* ordered In0.5Al0.5P (P-4m2), C interstitial: HSE06 (remark: a lower state may be missing; this method missed its lab check) lowest stable charge -1 e